{"compound": "BrN₃SnTi₂", "space_group": "#123", "method": "PET-OMat-S (machine-learned potential)", "C44 [GPa]": 42.05}
{"compound": "CuPt-ordered In2PAs", "space_group": "R3m", "system": "(11-20) surface, 4.2 Å film", "method": "HSE06", "electron affinity [eV]": 3.32}